| Formula | Symmetry | Case | Method | Remark | Result |
|---|---|---|---|---|---|
| Au6ZnGa | Cmmm | +2.25% shear strain between [010] and [100] | r2SCAN | - | nearest-neighbor distance averaged over all atoms 2.745 Å; minimum first-shell distance around Zn 2.699 Å; distance from zinc to the furthest atom in its first coordination sphere 3.073 Å |
| MnPb2 | I4/mcm | on the lattice of MnSn2 | PBEsol | - | nearest-neighbor distance averaged over all atoms 2.732 Å; ⟨d⟩ from the Pb site to its 15 NNs 3.177 Å |
| BaTiO3 | Amm2 | +5.4% shear strain between [001] and [010] | HSE06 | - | nearest-neighbor distance averaged over all atoms 2.049 Å; minimum first-shell distance around Ti 1.797 Å; distance from titanium to the furthest atom in its first coordination sphere 2.365 Å |
| In<sub>2</sub>AuIr<sub>11</sub>Sc<sub>2</sub> | I4/mmm | fixed Sc<sub>2</sub>Pt<sub>11</sub>AuIn<sub>2</sub> cell | PBEsol | - | nearest-neighbor distance averaged over all atoms 2.797 Å; ⟨d⟩ from the Ir site to its 12 NNs 2.816 Å |
| Ag<sub>3</sub>Au<sub>8</sub> | C2/m | under biaxial strain of +3% in the (001) plane, other dimensions fixed | r2SCAN | - | nearest-neighbor distance averaged over all atoms 2.923 Å; minimum first-shell distance around Ag 2.928 Å; distance from silver to the furthest atom in its first coordination sphere 3.005 Å |
| Pt<sub>3</sub>Co<sub>3</sub>ReMn<sub>2</sub>V<sub>3</sub> | P-1 | under biaxial strain of +1.5% in the (100) plane, other dimensions fixed | PBEsol | doubtful | nearest-neighbor distance averaged over all atoms 2.580 Å; minimum first-shell distance around Co 2.569 Å; distance from cobalt to the furthest atom in its first coordination sphere 2.660 Å |
| Cu<sub>2</sub>Ta | Fd-3m | under biaxial strain of +1.6% in the (110) plane, other dimensions fixed | r2SCAN | - | nearest-neighbor distance averaged over all atoms 2.582 Å; minimum first-shell distance around Cu 2.429 Å; distance from copper to the furthest atom in its first coordination sphere 2.468 Å |
| RuMoNb<sub>2</sub> | P4/mmm | fixed Nb<sub>2</sub>MoCo cell | r2SCAN | - | nearest-neighbor distance averaged over all atoms 2.729 Å; ⟨d⟩ from the Ru site to its 14 NNs 2.917 Å |
| Li<sub>2</sub>MnSiTe<sub>4</sub> | I-42m | fixed MgLi<sub>2</sub>SiTe<sub>4</sub> cell | PBEsol | - | nearest-neighbor distance averaged over all atoms 2.613 Å; ⟨d⟩ from the Mn site to its 4 NNs 2.734 Å |
| Ni<sub>16</sub>RuCo | C2/m | fixed CoRuCu<sub>16</sub> cell | PBEsol | - | nearest-neighbor distance averaged over all atoms 2.512 Å; ⟨d⟩ from the Ni site to its 12 NNs 2.529 Å |
| Zn<sub>2</sub>Pt<sub>3</sub>Hf | P4/mmm | fixed VPt<sub>3</sub>Zn<sub>2</sub> cell | PBEsol | - | nearest-neighbor distance averaged over all atoms 2.637 Å; ⟨d⟩ from the Hf site to its 12 NNs 2.788 Å |
| GdFeO3-type TiLaO<sub>3</sub> | - | uniaxial strain ∥ [001]: +1.6%, transverse dimensions constant | r2SCAN | - | nearest-neighbor distance averaged over all atoms 2.113 Å; minimum first-shell distance around O 2.010 Å; distance from oxygen to the furthest atom in its first coordination sphere 2.035 Å |
| GaNiCo<sub>2</sub> | P4/mmm | 90° spin-spiral state | PBEsol | - | nearest-neighbor distance averaged over all atoms 2.451 Å |
| Bi<sub>3</sub>CoMn | Cmmm | applied [001]–[010] shear of +5.4% | PBEsol | - | nearest-neighbor distance averaged over all atoms 2.658 Å; minimum first-shell distance around Co 2.573 Å; distance from cobalt to the furthest atom in its first coordination sphere 2.718 Å |
| AlIn<sub>5</sub>P<sub>3</sub>Sb<sub>3</sub> | Amm2 | fixed In<sub>5</sub>AlAs<sub>3</sub>Sb<sub>3</sub> cell | PBEsol | - | nearest-neighbor distance averaged over all atoms 2.717 Å |
| Zn2CrO4 | C2/c | on the lattice of Zn2WO4 | HSE06 | - | nearest-neighbor distance averaged over all atoms 1.813 Å; ⟨d⟩ from the Cr site to its 4 NNs 1.769 Å |
| In<sub>4</sub>HgSb<sub>4</sub>Se | R3m | fixed HgIn<sub>4</sub>Sb<sub>4</sub>S cell | r2SCAN | - | nearest-neighbor distance averaged over all atoms 2.753 Å; ⟨d⟩ from the Se site to its 4 NNs 2.753 Å |
| Cu<sub>4</sub>PdSr | P-6m2 | under biaxial strain of +1.5% in the (0001) plane, other dimensions fixed | r2SCAN | - | nearest-neighbor distance averaged over all atoms 2.635 Å; minimum first-shell distance around Pd 2.594 Å; distance from palladium to the furthest atom in its first coordination sphere 2.594 Å |
| Co2Ag3Cu3 | Amm2 | +4.5% shear strain between [010] and [001] | PBEsol | - | nearest-neighbor distance averaged over all atoms 2.516 Å; minimum first-shell distance around Ag 2.603 Å; distance from silver to the furthest atom in its first coordination sphere 2.990 Å |
| CrRhPtPd | P4mm | +3% biaxial strain in the (100) plane, other dimensions held | r2SCAN | - | nearest-neighbor distance averaged over all atoms 2.692 Å; minimum first-shell distance around Pd 2.714 Å; distance from palladium to the furthest atom in its first coordination sphere 2.913 Å |
| K4NiP2 | R-3m | on the lattice of K4PtP2 | r2SCAN | - | nearest-neighbor distance averaged over all atoms 2.847 Å; ⟨d⟩ from the Ni site to its 2 NNs 2.125 Å |
| Ni<sub>2</sub>TiSb | Fm-3m | fixed ZrNi<sub>2</sub>Sb cell | PBEsol | - | nearest-neighbor distance averaged over all atoms 2.701 Å; ⟨d⟩ from the Ti site to its 8 NNs 2.701 Å |
| AsAuF<sub>6</sub> | Fm-3m | fixed SbAuF<sub>6</sub> cell | r2SCAN | - | nearest-neighbor distance averaged over all atoms 1.862 Å; ⟨d⟩ from the As site to its 6 NNs 1.757 Å |
| ordered GeS<sub>0.5</sub>Se<sub>1.5</sub> | - | two-dimensional (2D) nanosheet | r2SCAN | - | nearest-neighbor distance averaged over all atoms 2.489 Å; geometric thickness (center to center of the outermost atoms) 3.008 Å; unit-cell edge length a 3.560 Å; unit-cell parameter b 6.157 Å; ⟨d⟩ from the Ge site to its 6 NNs 2.521 Å |